Calculations on Ca3 Cu2 Ge2 in No. 57 with r2SCAN yield an avg. Bader charge (Ca) of 1.33 e, an avg. Bader charge (Cu) of -0.51 e and an avg. Bader charge (Ge) of -1.49 e. Calculations on Sr2IrN in I-42d with r²SCAN+rVV10 yield an avg. Bader charge (Sr) of 1.09 e, an avg. Bader charge (Ir) of -0.84 e and an avg. Bader charge (N) of -1.34 e. Calculations on Ni5(Se2O5)2(HSeO3)2Cl4 in C2/c with r²SCAN+U yield an avg. Bader charge (Ni) of 1.35 e, an avg. Bader charge (H) of 0.64 e, an avg. Bader charge (Se) of 2.10 e, an avg. Bader charge (Cl) of -0.65 e and an avg. Bader charge (O) of -1.13 e. Calculations on Al1 La2 Pd4 Sn1 in No. 164 with r2SCAN yield an avg. Bader charge (La) of 1.57 e, an avg. Bader charge (Pd) of -1.10 e, an avg. Bader charge (Al) of 1.15 e and an avg. Bader charge (Sn) of 0.10 e.